Relaxed structures from a DFT study of the aqueous cleavage of the Si-O bond of Si(NH2)3-OSiH3 (a cluster model of silicon oxynitride) by OH⁻ with N(CH3)4⁺; 3 further explicit waters, its parts already together

They can include metastable forms and fragments. Learned potentials proposed many of the starting structures.

The reactants' complex (4 C, 28 H, 4 N, 5 O and 2 Si atoms, singlet), relaxed in B3LYP-D4 in a continuum of water:
43
pbc="F F F"
N -0.306 -3.253 -1.878
Si -0.559 -1.651 -1.301
N 0.899 -0.786 -1.424
N -1.155 -1.868 0.308
O -1.614 -0.754 -2.206
Si -3.2 -0.477 -2.527
O 2.283 -4.074 -0.771
C -1.638 1.998 0.224
N -0.468 2.453 1.044
C -0.936 3.424 2.085
C 0.534 3.12 0.151
C 0.168 1.27 1.711
O 3.182 -1.856 0.437
O 3.617 0.718 0.227
O 1.129 -2.131 2.108
H -0.042 -3.357 -2.858
H -0.997 -3.965 -1.641
H 0.893 0.22 -1.566
H 1.72 -1.086 -0.898
H -1.558 -1.052 0.766
H 2.74 1.126 0.206
H -3.831 -1.686 -3.114
H -3.286 0.642 -3.494
H -3.923 -0.11 -1.284
H 2.621 -3.235 -0.334
H -2.109 2.878 -0.229
H -2.345 1.479 0.881
H -1.273 1.321 -0.554
H -0.071 3.743 2.678
H -1.392 4.283 1.58
H -1.672 2.921 2.724
H 0.054 3.978 -0.333
H 0.866 2.393 -0.6
H 1.382 3.449 0.763
H 1.016 1.622 2.309
H -0.579 0.786 2.35
H 0.51 0.577 0.935
H 1.925 -2.026 1.5
H 3.997 -2.174 0.852
H 3.435 -0.28 0.308
H -1.764 -2.67 0.477
H 0.353 -2.077 1.505
H 1.395 -3.832 -1.12

The products' complex (4 C, 28 H, 4 N, 5 O and 2 Si atoms, singlet), relaxed in B3LYP-D4 in a continuum of water:
43
pbc="F F F"
N 3.092 -2.278 0.728
Si 1.513 -2.007 0.091
N 0.482 -2.078 1.487
N 1.274 -3.077 -1.229
O 1.846 1.574 0.746
Si 1.476 3.071 0.288
O 1.152 0.294 3.01
C -4.03 0.78 -0.062
N -2.563 0.6 -0.313
C -2.312 -0.779 -0.845
C -1.81 0.789 0.969
C -2.099 1.612 -1.317
O 0.661 -0.033 -3.182
O 4.277 0.416 0.858
O 1.279 -0.53 -0.587
H 3.761 -2.816 0.179
H 3.197 -2.493 1.718
H 0.547 -2.919 2.061
H -0.504 -1.869 1.333
H 1.357 -4.08 -1.081
H 0.547 -2.877 -1.913
H 2.591 4.04 0.534
H 1.157 3.168 -1.171
H 0.284 3.623 1.006
H 1.406 0.854 2.228
H -4.35 0.034 0.675
H -4.566 0.638 -1.008
H -4.195 1.793 0.323
H -2.649 -1.506 -0.098
H -2.874 -0.898 -1.779
H -1.238 -0.887 -1.027
H -2.014 1.798 1.347
H -2.15 0.034 1.687
H -0.741 0.667 0.767
H -2.664 1.467 -2.245
H -1.029 1.46 -1.494
H -2.28 2.614 -0.91
H 1.481 -0.156 -3.683
H 0.91 -0.224 -2.244
H 3.961 -0.514 0.799
H 3.43 0.936 0.82
H 1.47 0.323 -0.052
H 0.916 -0.566 2.587

An intermediate (4 C, 28 H, 4 N, 5 O and 2 Si atoms, singlet), relaxed in B3LYP-D4 in a continuum of water:
43
pbc="F F F"
N -2.212 1.291 -0.457
Si -1.705 0.164 1.258
N -3.438 -0.097 1.398
N -0.936 1.612 1.815
O -1.318 -0.719 2.71
Si -0.79 -2.241 2.927
O -1.695 -1.206 -2.219
C 1.951 1.667 -0.606
N 2.743 0.419 -0.355
C 2.328 -0.641 -1.332
C 2.49 -0.061 1.043
C 4.203 0.712 -0.528
O -0.911 -0.897 0.25
O -3.994 -1.738 -0.924
O -0.48 0.873 -3.199
H -2.681 2.172 -0.232
H -1.395 1.522 -1.031
H -4.074 0.644 1.108
H -3.748 -0.456 2.299
H -0.695 2.388 1.207
H -0.303 1.554 2.607
H -1.633 -3.255 2.234
H 0.617 -2.441 2.484
H -0.839 -2.543 4.384
H -0.963 0.044 -2.85
H 2.264 2.429 0.118
H 0.889 1.435 -0.476
H 2.147 2.004 -1.63
H 2.919 -1.543 -1.136
H 1.261 -0.843 -1.19
H 2.516 -0.271 -2.346
H 2.801 0.724 1.741
H 3.075 -0.974 1.207
H 1.42 -0.267 1.15
H 4.369 1.057 -1.555
H 4.767 -0.209 -0.338
H 4.489 1.491 0.189
H -3.842 -1.255 -0.075
H -1.19 -0.995 -0.718
H -2.84 0.768 -1.072
H -3.156 -1.572 -1.447
H -1.095 1.271 -3.831
H -1.315 -2.018 -2.584

An intermediate (4 C, 28 H, 4 N, 5 O and 2 Si atoms, singlet), relaxed in B3LYP-D4 in a continuum of water:
43
pbc="F F F"
N 1.104 1.088 0.458
Si -0.6 1.598 0.459
N -1.289 2.152 2.01
N -1.528 1.554 -1.017
O -1.107 -0.093 0.826
Si -1.037 -1.145 2.047
O -0.099 3.319 0.153
C 0.603 -0.983 -2.799
N 0.093 -2.322 -2.358
C -1.343 -2.197 -1.944
C 0.906 -2.809 -1.197
C 0.208 -3.298 -3.49
O 1.698 4.257 1.966
O 0.037 1.711 4.367
O 2.385 1.604 2.863
H 0.337 3.428 -0.703
H 1.917 1.36 2.007
H -2.152 1.673 2.264
H -1.471 3.154 2.048
H -1.813 2.412 -1.48
H -2.171 0.791 -1.201
H 0.327 -1.262 2.64
H -1.424 -2.5 1.564
H -1.967 -0.795 3.161
H 2.047 3.426 2.351
H 0.488 -0.275 -1.972
H 1.659 -1.087 -3.076
H 0.012 -0.654 -3.662
H -1.703 -3.187 -1.64
H -1.92 -1.826 -2.8
H -1.4 -1.492 -1.107
H 0.511 -3.781 -0.878
H 0.822 -2.079 -0.384
H 1.95 -2.904 -1.517
H -0.398 -2.931 -4.327
H 1.262 -3.369 -3.783
H -0.161 -4.272 -3.148
H 1.653 1.605 3.52
H 1.033 3.935 1.3
H 1.268 0.108 0.24
H 1.734 1.655 -0.108
H -0.439 1.889 3.49
H -0.028 2.543 4.858
